ordered PbZr0.5Ti0.5O3 (#160), Ni at the Zr position, dopant-favourable growth limit, (Δμ_Ni, Δμ_Zr) = (-1.31, -9.04) eV with respect to the elements
functional: r2SCAN with HSE06 band edges
remark: not checked against measurements
defect formation energy at the valence band maximum (q = +2): 0.61 eV
defect formation energy at the valence band maximum (q = +1): 1.30 eV
defect formation energy at the valence band maximum (q = 0): 1.16 eV
defect formation energy at the valence band maximum (q = -1): 2.24 eV
defect formation energy at the valence band maximum (q = -2): 3.21 eV
defect formation energy at the valence band maximum (q = -4): 9.81 eV

RuCl2(CO)3(ad) → RuCl(CO)3(ad) + Cl(ad) on RuSi(110) (CsCl prototype, Ru/Si-terminated) with CH3 precoverage 6.2 nm⁻², slab area 0.97 × 10⁻¹⁴ cm² per cell
functional: harmonic transition-state theory on RPBE//rev-vdW-DF2
remark: the barrier may be too high, as the path starts above the reactants' lowest state; the saddle has no imaginary mode on a rigid slab; the surface itself rearranges; the layer rearranges into a higher form than its reference, and a lower one may exist; may be too fast, as any rise to the separated fragments isn't counted
log10 of the reactive sticking coefficient at 300 °C, neglecting site blocking by the layer: -30.0

amorphous In-Ga-Zn oxide (In:Ga:Zn = 1:4:1), Ga atom (bonded to 4 O; to 5 O without the defect; 2.19 Å from the defect) at an O vacancy holding two H (charge +2; as one H on metal and a hydroxyl; the missing O was bonded to 2 Ga and 1 Zn; nearest metals Ga at 1.9 Å, Ga at 2.2 Å, Zn at 2.6 Å, Ga at 3.0 Å and Ga at 3.6 Å)
functional: HSE06 on r2SCAN geometries
remark: such values missed their lab check; a learned potential made the glass
quadrupole interaction constant C_Q of the ⁷¹Ga nucleus: -34.1 MHz

Ge-doped γ-InSe (space group R3m), 3.12% Ge on the In sublattice, 5.3×10²⁰ cm⁻³, bulk layered material, dopants in the neutral charge state, periodically repeated, on the site beside 3 Se and 1 In above the midplane of its layer (along z), pristine-host r2SCAN+rVV10 cell, 3m point symmetry, without SOC
functional: LAK on r2SCAN+rVV10 geometries
remark: not checked against measurements; another form is close in energy, and other methods may prefer it
zone-folding-corrected conduction-band group velocity relative to the undoped band's, at the Fermi level that one electron per dopant would give: 0.93
conduction-band unfolding weight at the nominal Fermi energy for one electron per impurity: 94 %
Ge contribution to the conduction band at the energy reached by filling it with one electron per dopant: 2.5 %
host CB weight on the substitution site before doping (at E_F for one electron per dopant): 1.3 %